| crystal | system | method | remark | result |
|---|---|---|---|---|
| reaction Ru(acac)2(CO)* → Ru(acac)(CO)* + acac* on Al/Ru-terminated RuAl(110) | acac: acetylacetonate | optB88-vdW//rev-vdW-DF2 | the same calculation in rev-vdW-DF2 missed its lab check | barrier height from the adsorbed reactant to the transition state 0.25 eV |
| formation of cyclo[C(O)CCH$_2$CHCHCHCHCH]* and H* from cyclo[C(O)CHCH$_2$CHCHCHCHCH]* on the Rh(100) facet | - | RPBE//rev-vdW-DF2 | - | barrier height from the adsorbed reactant to the transition state 1.11 eV |
| decomposition of SiH$_3$N(CH$_3$)$_2$* to SiH$_2$N(CH$_3$)$_2$* + H* over Ni/Si-terminated NiSi(111) in the presence of coadsorbed N(CH$_3$)$_2$ (3.5 nm⁻²) | supercell area of 1.16 nm² | optB88-vdW//rev-vdW-DF2 | the same calculation in rev-vdW-DF2 missed its lab check on clean surfaces' barriers; an adsorbed state may be short-lived; the barrier may be far too high, as the path may not begin at the reactant's lowest pose; getting through the layer probably has a higher barrier | barrier height from the adsorbed reactant to the transition state 0.75 eV |
| decomposition of surface-bound N$_2$O to surface-bound N$_2$ and O on Mo(110) already carrying 10.7 O adatoms per nm² | supercell area of 1.12 nm² | optB88-vdW//rev-vdW-DF2 | the same calculation in rev-vdW-DF2 missed its lab check on clean surfaces' barriers; the layer rearranges into a higher form than its reference, and a lower one may exist; an adsorbed state may be short-lived; it may split as it lands; the layer has a lower arrangement that the search missed | barrier height from the adsorbed reactant to the transition state 0.09 eV |
| SiBrI(ads) → SiBr(ads) + I(ads) on C54-TiSi$_2$(131) (Si/Ti termination, a < b < c) | - | optB88-vdW//rev-vdW-DF2 | the same calculation in rev-vdW-DF2 missed its lab check; a bond is so stretched that an adsorbate may be little more than its pieces; the saddle has no imaginary mode on a rigid slab; further bonds break past the saddle; the top lies below the separated reactants or products | barrier height from the adsorbed reactant to the transition state 0.03 eV |
| the reaction cyclo[CCH2CH2CHCHCHCH2CH]* → cyclo[CCH2CH2CCHCH2CHCH]* + H* on Ir(100) | - | RPBE//rev-vdW-DF2 | - | barrier height from the adsorbed reactant to the transition state 0.59 eV |
| AlH$_2$I_ads → AlHI_ads + H_ads on aluminum-terminated Ni$_2$Al$_3$(10-11) | - | rev-vdW-DF2 | this method missed its lab check | barrier height from the adsorbed reactant to the transition state 0.52 eV; apparent activation barrier, referenced to the gas-phase reactant -1.99 eV |
| the reaction CH3N* → CH3* + N* on Al/Cu-terminated θ-CuAl2(101) | - | rev-vdW-DF2 | this method missed its lab check | barrier height from the adsorbed reactant to the transition state 1.92 eV |
| loss of one Cl atom from adsorbed SiCl$_3$F to the Co/Si-terminated CoSi$_2$(110) surface, leaving SiCl$_2$F* and Cl* | - | rev-vdW-DF2 | this method missed its lab check | barrier height from the adsorbed reactant to the transition state 0.47 eV; apparent activation barrier, referenced to the gas-phase reactant 0.07 eV |
| the reaction (CH3)3CN* → CH3C(CH2)(CH3)N* + H* on Si-terminated tetragonal MoSi2(112) precovered with 7.3 N per nm² | 1.24 nm² cell | RPBE//rev-vdW-DF2 | the surface itself rearranges; an adsorbed state may be short-lived; the layer has a lower arrangement that the search missed; may include a further rebuilding of the surface | barrier height from the adsorbed reactant to the transition state 1.87 eV |
| dissociation of adsorbed CH$_3$NC(CH$_3$)NCH into adsorbed CH$_3$NC(CH$_3$)N and CH on the Al-terminated NiAl(100) surface | - | RPBE//rev-vdW-DF2 | - | barrier height from the adsorbed reactant to the transition state 0.67 eV |
| reaction Hf(N(CH3)2)3(NH3)* → Hf(N(CH3)2)2(NH3)* + N(CH3)2* on Hf/N-terminated HfN(100) | - | rev-vdW-DF2 | this method missed its lab check | barrier height from the adsorbed reactant to the transition state 0.66 eV |
| the reaction CoCp(CO)2* → Co(CO)2* + (Cp)* on Co/Si-terminated CoSi(100) precovered with 14.1 Si per nm² | 1.56 nm² cell | rev-vdW-DF2 | this method missed its lab check on clean surfaces' barriers; the surface itself rearranges; the barrier may be too high, as the path starts above the reactants' lowest state; DFT didn't follow the whole path | barrier height from the adsorbed reactant to the transition state 0.53 eV |
| the reaction AlH3(N(CH3)3)* → AlH3* + N(CH3)3* on Ru(0001) precovered with 3.1 Me-amd per nm² | 1.59 nm² cell, Me-amd: N,N'-dimethylacetamidinate | optB88-vdW//rev-vdW-DF2 | the same calculation in rev-vdW-DF2 missed its lab check on clean surfaces' barriers; the barrier may be too high, as the path starts above the reactants' lowest state | barrier height from the adsorbed reactant to the transition state 0.67 eV; apparent activation barrier, referenced to the gas-phase reactant -1.46 eV |
| PH* → H* + P* on Si-terminated Mo$_5$Si$_3$(110) | - | rev-vdW-DF2 | this method missed its lab check; the barrier may be too low, as DFT didn't follow the whole path | barrier height from the adsorbed reactant to the transition state 0.17 eV |
| *Mo(NH$_2$)(PF$_3$)$_5$ → *Mo(NH$_2$)(PF$_3$)$_4$ + *PF$_3$ on β-Mo$_2$N(001) (Mo/N-terminated) | - | rev-vdW-DF2 | this method missed its lab check | barrier height from the adsorbed reactant to the transition state 0.74 eV |
| formation of cyclo[C(O)CCHCH$_2$CHCCH$_2$CH$_2$]* and H* from cyclo[C(O)CCH$_2$CH$_2$CHCCH$_2$CH$_2$]* on the Pt(111) facet | - | RPBE//rev-vdW-DF2 | - | barrier height from the adsorbed reactant to the transition state 0.58 eV |
| reaction Ti(N(CH3)2)2* → Ti(CH3NCH2)(N(CH3)2)* + H* on Si/Ti-terminated Ti5Si3(0001) | - | r²SCAN+rVV10//rev-vdW-DF2 | the same calculation in rev-vdW-DF2 missed its lab check; run without spin, with rev-vdW-DF2's change with spin added; the program warned about an electronic state | barrier height from the adsorbed reactant to the transition state 0.04 eV |
| surface reaction SiHF(a) → SiF(a) + H(a) on the Si termination of HfSi(210) (unit cell axes b < c < a) | - | optB88-vdW//rev-vdW-DF2 | the same calculation in rev-vdW-DF2 missed its lab check | barrier height from the adsorbed reactant to the transition state 0.61 eV |